Crystal	Space group	Method	Result	experimental value
Sc4Mn	C2/m	DFT-r2SCAN	mass density 3.43 g cm⁻³; energy relative to competing phases 58 meV/atom; E_coh per atom 3.85 eV/atom; DOS(EF) 0.96 per eV per atom	-
MgO	P6_3/mmc, no. 194	r2SCAN+rVV10	mass density 3.58 g cm⁻³; E_coh per atom 5.24 eV/atom	MgO (Fm-3m): density 3.58 g/cm³ (Irtran 5), cohesive energy 242 kcal/mol (heat of vaporization)
SnAuTcTh2Te	R3m, no. 160	DFT-r2SCAN	mass density 10.51 g cm⁻³; energy relative to competing phases 198 meV/atom; E_coh per atom 5.13 eV/atom	-
Co4Ni3Rh9Al8	Pmma	DFT-r2SCAN	mass density 8.59 g cm⁻³; energy relative to competing phases 31 meV/atom; E_coh per atom 5.37 eV/atom; DOS(EF) 0.46 per eV per atom	-
SnAuAc	F-43m, no. 216	DFT-r2SCAN	mass density 9.78 g cm⁻³; energy relative to competing phases 59 meV/atom; E_coh per atom 4.28 eV/atom; DOS(EF) 0.02 per eV per atom	-
Ca3CSe	R3c, no. 161	DFT-r2SCAN	mass density 2.87 g cm⁻³; E_coh per atom 4.04 eV/atom	-
Ir4CoMn3	P-3m1, no. 164	DFT-r2SCAN	mass density 15.09 g cm⁻³; energy relative to competing phases 123 meV/atom; E_coh per atom 5.60 eV/atom; DOS(EF) 0.67 per eV per atom	-
GaAt3	C2/m, no. 12	r2SCAN+rVV10	mass density 6.66 g cm⁻³	-
cubic VC	-	DFT-r2SCAN	mass density 5.87 g cm⁻³; energy relative to competing phases 72 meV/atom; E_coh per atom 6.68 eV/atom; DOS(EF) 0.54 per eV per atom	density 5.71 g/cm³ (cubic, theoretical density), cohesive energy 6.93 eV per atom (NaCl type)
Al2Mn3C	P4_132, no. 213	DFT-PBEsol	mass density 5.94 g cm⁻³; DOS(EF) 0.55 per eV per atom	-
GeBPO5	P21/c	r2SCAN+rVV10	mass density 3.37 g cm⁻³; energy relative to competing phases 61 meV/atom; E_coh per atom 5.70 eV/atom	-
NiAu2As2	P21/c	r2SCAN+rVV10	mass density 11.89 g cm⁻³; energy relative to competing phases 36 meV/atom; E_coh per atom 3.88 eV/atom; DOS(EF) 0.30 per eV per atom	-